Computed values

According to r²SCAN, Zr5TaRu8Ga2 in No. 10 (+1.6% biaxial strain parallel to (100)) has an electronic DOS in a window of about ±0.4 eV centered on the Fermi energy of 0.291 states/eV per atom, an E(ε) − E(0) of 8.319 meV/atom and an average in-plane stress (tensile positive) of 5.050 GPa.
At the GGA-PBEsol level, ScU3Cu8Si8 in No. 107 (+4.5% biaxial strain parallel to (001)) shows an electronic DOS in a window of about ±0.4 eV centered on the Fermi energy of 1.123 states/eV per atom, a spin polarisation in the vicinity of the Fermi level of 64.30 %, a largest local spin magnetic moment μ_spin of 1.874 μ_B, an E(ε) − E(0) of 24.20 meV/atom and an average in-plane stress (tensile positive) of 5.999 GPa.
According to DFT-LDA, Au5Ni4 in C2/m (spins ferromagnetic) has an electronic DOS in a window of about ±0.4 eV centered on the Fermi energy of 1.453 states/eV per atom and a largest local spin magnetic moment μ_spin of 0.273 μ_B.
At the r²SCAN level, ordered Ti1.5Zr0.5BiP in No. 187 (P3m1 ordered phase, 23% dissimilar pairs) (remark: doubtful: a label or description may not fit the structure that was computed) shows an electronic DOS in a window of about ±0.4 eV centered on the Fermi energy of 0.484 states/eV per atom and an energy measured from that of the P3m1 ordering with an unlike-pair fraction of 27% of 1.782 meV/atom.
According to GFN1-xTB (tight binding), Nb2Mo3Se10 in No. 8 (at a pressure of 1 GPa) (remark: doubtful: the average over energy may be far from the value at the Fermi level itself, and can even change the other way) has an electronic DOS in a window of about ±0.4 eV centered on the Fermi energy of 0.634 states/eV per atom.
According to r2SCAN+SOC, ordered Hf0.5Ti0.5Nb0.5Ta0.5C2 in No. 2 has an electronic DOS in a window of about ±0.4 eV centered on the Fermi energy of 0.277 states/eV per atom.
At the GGA-PBEsol level, Y7Ni2TeSe in Imm2 shows an electronic DOS in a window of about ±0.4 eV centered on the Fermi energy of 0.919 states/eV per atom.
At the GFN1-xTB (tight binding) level, ZrTi3Se12 in Cm (remark: doubtful) shows an electronic DOS in a window of about ±0.4 eV centered on the Fermi energy of 0.632 states/eV per atom.